First-principles data

- Si DB with Si_2O backbonding near the interface of Hf₀.₅Zr₀.₅O₂/SiO₂/Si(001), 0.6 Å into the Si from interface 1, the upper (001) face of Si against SiO2: TASK (remark: one site in one model; the same calculation in HSE06 failed its lab check) +1/0 trap level above the silicon valence band edge 0.18 eV
- Si2=N• dangling bond near the Si₄O₅N₂/Si(001) interface, 4.5 Å into the amorphous Si4O5N2 from interface 2: hybrid DFT (HSE06) (remark: one site in one model; one charge is only metastable; this method missed its lab check) 0/-1 trap level above the silicon valence band edge -0.35 eV
- SiO₂/Si(001), Si dangling bond (backed by three Si, a model of the Pb1 centre) with added O near the interface, 0.7 Å into the Si from interface 2: hybrid DFT (HSE06) (remark: one site in one model; a lower structure may be missing; the passivant also bonds to other atoms; the defect moves or rebonds away from this site; a nearby site is lower; this method missed its lab check) +1/0 trap level above the silicon valence band edge 0.33 eV
- interstitial H near the interfaces of the HfO₂/SiO₂/Si(110) structure, 2.3 Å into the amorphous HfO2 from interface 3, the second interface of SiO2 with HfO2, bonded to 1 O at charge +1, bonded to 3 Hf at charge -1: TASK (remark: one site in one model; its depth differs with its charge; the same calculation in HSE06 missed its lab check) +1/-1 trap level above the silicon valence band edge 1.00 eV
- dangling bond of Si3≡Si• type near the Si(001)/HfO₂ interface, 0.6 Å into the Si from interface 1, the upper (001) face of Si against HfO2: DFT (r2SCAN) (remark: one site in one model; one charge is only metastable; a nearby site is lower; a lower state of another sort isn't counted; the same calculation in HSE06 failed its lab check) +1/0 trap level above the silicon valence band edge -0.20 eV
- V_N defect in the interface region of Si₂N₂O on Si(001), 2.6 Å into the amorphous Si2N2O from interface 2, at a site bonded to 3 Si: HISS (remark: one site in one model; the defect moves or rebonds away from this site; a lower state of another sort isn't counted; the same calculation in HSE06 missed its lab check) +1/0 trap level above the silicon valence band edge 1.09 eV
- dangling bond on nitrogen bridging two silicon atoms, with hydrogen introduced, near the interface of a Si₃N₄ film on (001)-oriented Si, 0.7 Å into the Si from interface 1: HISS (remark: one site in one model; a lower structure may be missing; includes a wider rearrangement of the stack; the same calculation in HSE06 missed its lab check) +2/0 trap level above the silicon valence band edge 0.24 eV